{"compound": "one H dopant atom occupying a lattice site in the surface plane of FM Ni(100)", "system": "H sits at the side of the vacancy, whose formation is included", "method": "RPBE on rescaled rev-vdW-DF2 geometries", "remark": "the same calculation in rev-vdW-DF2 missed its lab check on pure metals", "substitutional formation energy of H on the Ni site relative to ½ H2(g) and ferromagnetic bulk Ni [eV]": 0.21, "impurity segregation energy, E(this site) − E(same site type 5.2 Å deep) [eV]": -1.14}
{"compound": "Nb_Ni substitutional defect in amorphous Ni55W45", "system": "mean over sites", "method": "r2SCAN", "remark": "not checked against measurements; a learned potential made the glass", "ΔE_sub, reference: bulk Nb, bulk Ni [eV]": 0.44}
{"compound": "Br in place of one Mo atom 4.6 Å below the Si-terminated hexagonal MoSi2(10-11) surface", "system": "Br relaxes off the site", "method": "RPBE on rescaled rev-vdW-DF2 geometries", "remark": "the same calculation in rev-vdW-DF2 missed its lab check on pure metals; a host atom moved far off its site", "substitution energy ΔE_sub (Br source: HBr gas minus 0.5 H2, Mo sink: solid Mo) [eV]": 6.59}
{"compound": "substitutional Ru on the Si site 0.5 Å below the Si/Ti-terminated C54-TiSi2(131) surface", "system": "axes a < b < c, Ru relaxes off the site", "method": "RPBE on rescaled rev-vdW-DF2 geometries", "remark": "the same calculation in rev-vdW-DF2 missed its lab check on pure metals; a host atom moved far off its site", "Ru-for-Si substitution energy vs. solid ruthenium and silicon [eV]": 0.24, "impurity segregation energy, E(this site) − E(same site type 4.6 Å deep) [eV]": -1.07}
{"compound": "Mo(100) with one top-layer Mo atom replaced by Sc", "method": "rev-vdW-DF2", "remark": "this method missed its lab check on pure metals; run without spin, though it may be magnetic", "Sc-for-Mo substitution energy vs. solid scandium and molybdenum [eV]": -1.78, "impurity segregation energy, E(this site) − E(same site type 4.6 Å deep) [eV]": -2.11}
{"compound": "Bi on Pd's site in amorphous Pd80Si20", "system": "mean over sites", "method": "PBEsol on r2SCAN geometries", "remark": "not checked against measurements; a learned potential made the glass", "ΔE_sub, reference: bulk Bi, bulk Pd [eV]": 0.84}
{"compound": "one Ti atom filling a monovacancy 2.3 Å beneath the Ru(10-11) surface", "method": "r2SCAN+rVV10 on rescaled rev-vdW-DF2 geometries", "remark": "the same calculation in rev-vdW-DF2 missed its lab check on pure metals", "Ti-for-Ru substitution energy vs. solid titanium and ruthenium [eV]": -1.45, "impurity segregation energy, E(this site) − E(same site type 4.4 Å deep) [eV]": -0.29}
{"compound": "tetragonal WSi2(112) slab with one atom of its terminating Si plane replaced by Pd", "method": "r2SCAN+rVV10 on rescaled rev-vdW-DF2 geometries", "remark": "the same calculation in rev-vdW-DF2 missed its lab check on pure metals; metastable, as the impurity lies lower away from the site", "Pd-for-Si substitution energy vs. solid palladium and silicon [eV]": 0.26, "impurity segregation energy, E(this site) − E(same site type 4.4 Å deep) [eV]": -1.94}
{"compound": "stepped Rh(211) with one top-plane Rh atom replaced by Mg", "method": "RPBE on rescaled rev-vdW-DF2 geometries", "remark": "the same calculation in rev-vdW-DF2 missed its lab check on pure metals", "Mg-for-Rh substitution energy vs. solid magnesium and rhodium [eV]": -1.55, "impurity segregation energy, E(this site) − E(same site type 4.5 Å deep) [eV]": -0.93}
{"compound": "substitutional Nb at the Ir site 0.6 Å below the Si-terminated IrSi(011) surface", "system": "axes b < a < c", "method": "BEEF-vdW on rescaled rev-vdW-DF2 geometries", "remark": "the same calculation in rev-vdW-DF2 missed its lab check on pure metals", "Nb-for-Ir substitution energy vs. solid niobium and iridium [eV]": 1.17, "impurity segregation energy, E(this site) − E(same site type 3.5 Å deep) [eV]": 0.37}